- CoIrP in F-43m: r2SCAN meta-GGA heat of formation -0.5 eV per atom
- Ga9Ni2Sc3 in No. 71: r2SCAN meta-GGA mean Bader effective charge QB of Sc 1.51 e, mean Bader effective charge QB of Ni -0.59 e, mean Bader effective charge QB of Ga -0.37 e
- SnBaSb in No. 129: r2SCAN+rVV10 interband part of Im ε(ω) at a photon energy of 3 eV 7.9, interband part of Im ε(ω) at a photon energy of 5 eV 7.4
- CuAcSeS in No. 14: r2SCAN meta-GGA energy above the convex hull 0.0 meV/atom, atomisation energy per atom 4.86 eV per atom, volumetric mass density 7.12 g/cm^3, formation energy with SOC -1.634 eV per atom
- VPO4F in No. 15: r2SCAN+U bulk modulus 80 GPa
- EuIn in P4/mmm: r2SCAN meta-GGA plasma frequency ωp 4.23 eV, root-mean-square Fermi velocity 4.90 ×10⁵ m/s, ρ0 × λ 14.4 ×10⁻¹⁶ Ω m², minimum plasma frequency 4.15 eV, largest principal plasma frequency 4.27 eV, figure of merit ρλ along the optimal transport axis 14.3 ×10⁻¹⁶ Ω m²
- ThK4O4 in No. 12: r2SCAN meta-GGA heat of formation -2.2 eV per atom
- Y3Ni7Si4 in C2/m: r2SCAN meta-GGA number of 4d electrons per yttrium atom in filled states 2.3, centroid of the occupied Y 4d PDOS (EF = 0) -2.89 eV, number of 3d electrons per nickel atom in filled states 8.9, centroid of the occupied Ni 3d PDOS (EF = 0) -2.11 eV, number of 3p electrons per silicon atom in filled states 3.1, centroid of the occupied Si 3p PDOS (EF = 0) -3.50 eV
- AuGeSb2 in No. 122: r2SCAN+rVV10 absorption cross section per unit volume of a small sphere in water from 400 to 700 nm 15 μm²/μm³, absorption cross section per unit volume of a small sphere in water from 700 to 1350 nm 7.6 μm²/μm³
- Bi2Te2Se in No. 11: r2SCAN+rVV10 stiffness coefficient c11 60.3 GPa, stiffness coefficient c12 19.9 GPa, stiffness coefficient c13 27.1 GPa, stiffness coefficient c22 53.5 GPa, stiffness coefficient c23 27.9 GPa, stiffness coefficient c33 58.3 GPa
- SrMg11 in I41/amd: r2SCAN meta-GGA average atomic basin volume of strontium from Bader analysis 24.5 Å³, average atomic basin volume of magnesium from Bader analysis 24.2 Å³
- Tl6PaCl12 in R-3: r2SCAN+rVV10 Js 0.019 T, degree of spin polarisation at the Fermi energy -72 %
- Co3PdPt4 in Cmmm: r2SCAN meta-GGA log-log slope of magnetic moment versus volume 0.19, bulk modulus of elasticity 213 GPa
- SnNi5As in No. 123: r2SCAN meta-GGA reflectivity for light of wavelength 450 nm 44 %, reflectivity for light of wavelength 550 nm 57 %, reflectivity for light of wavelength 633 nm 61 %, reflectivity for light of wavelength 650 nm 61 %
- elpasolite FeKRb2F6: r2SCAN+U energy above the convex hull 0.0 meV/atom, volumetric mass density 3.61 g/cm^3
- C18H13Br2Cl in C2: r2SCAN+rVV10 electron DOS effective mass 6.5 m0, effective density of states for electrons at room temperature 4.1e+20 cm^-3, energy difference between the first and second conduction bands 0.00 eV, mh 4.3 m0, valence-band density-of-states effective mass 5.1 m0, hole effective density of states (Nv) at room temperature 2.9e+20 cm^-3
- Zn3AuLa2Ge4 in No. 115: r2SCAN meta-GGA computed electronic band gap Eg with SOC included 0.00 eV
- CoMg2Ge2 in No. 12: r2SCAN meta-GGA net spin moment 0.0 μ_B/atom
- ordered Sr0.75Ca0.25Mg in No. 123: r2SCAN meta-GGA spectral position of the reflectivity minimum 680 nm, reflectance at the local minimum of the reflection spectrum 53 %
- LiNiGeO4 in Imma: r2SCAN+U number of 2p electrons per oxygen atom in filled states 5.0, O 2p-band center vs. VBM (occupied states) -3.51 eV
- GaAg2La3 in No. 123: r2SCAN meta-GGA net spin moment 0.1 μ_B/atom
- CoNi4Pt7 in P-1: r2SCAN meta-GGA Co-3d N(EF) per eV per Co atom 0.88, Ni-3d N(EF) per eV per Ni atom 1.20, Pt-5d N(EF) per eV per Pt atom 0.63
- C4H4BrCsN2O3 in No. 14: r2SCAN+SOC SOC-induced valence-band spin splitting 0.00 meV, valence-band spin-splitting constant 0.00 eV Å, spin splitting ΔCB 0.00 meV, SOC-induced spin-splitting parameter α (conduction band) 0.00 eV Å
- TcZrSb in No. 139: r2SCAN meta-GGA reflectivity for light of wavelength 450 nm 48 %, reflectivity for light of wavelength 550 nm 46 %, reflectivity for light of wavelength 633 nm 46 %, reflectivity for light of wavelength 650 nm 46 %
- Ba2CdO6H6 in No. 14: r2SCAN shifted to the HSE06 gap E_onset (direct absorption, α = 1/μm) 5.61 eV, computed E_onset − Eg 0.71 eV, E_onset (direct absorption, α = 10/μm) 6.37 eV, direct optical absorption coefficient α at λ = 589 nm 0.00 per μm, photovoltaic efficiency limit of a 0.5 μm film from direct optical transitions 0.0 %
- ZnNi6P3 in No. 36: r2SCAN meta-GGA mean Bader effective charge QB of Ni 0.12 e, mean Bader effective charge QB of Zn 0.42 e, mean Bader effective charge QB of P -0.38 e
- Cu4PdCa2As3 in No. 115: r2SCAN meta-GGA real permittivity ε′ at 633 nm 5.1, imaginary part of the dielectric function at 633 nm 17
- Bi2ScO6 in P321: r2SCAN meta-GGA number of 6s electrons per bismuth atom in filled states 1.2, centroid of the occupied Bi 6s PDOS (EF = 0) -9.36 eV, number of 6p electrons per bismuth atom in filled states 1.1, centroid of the occupied Bi 6p PDOS (EF = 0) -4.80 eV, number of 3d electrons per scandium atom in filled states 1.1, centroid of the occupied Sc 3d PDOS (EF = 0) -3.40 eV
- L21 GaNi2Sc: r2SCAN meta-GGA spectral position of the reflectivity minimum 420 nm, reflectance at the local minimum of the reflection spectrum 36 %
- AuPdBa3 in No. 38: r2SCAN meta-GGA Ba-5d N(EF) per eV per Ba atom 0.82, Pd-4d N(EF) per eV per Pd atom 0.060, Au-5d N(EF) per eV per Au atom 0.029
- La10Sb3Te3 in P-62m: r2SCAN+rVV10 plasma frequency ωp 2.66 eV, root-mean-square Fermi velocity 3.67 ×10⁵ m/s, ρ0 × λ 28.3 ×10⁻¹⁶ Ω m², minimum plasma frequency 2.10 eV, largest principal plasma frequency 3.52 eV, figure of merit ρλ along the optimal transport axis 17.6 ×10⁻¹⁶ Ω m²
- K2GeCl4F2 in No. 12: r2SCAN meta-GGA shortest Ge–F bond length 1.80 Å, shortest Ge–Cl bond length 2.30 Å, shortest K–F bond length 2.78 Å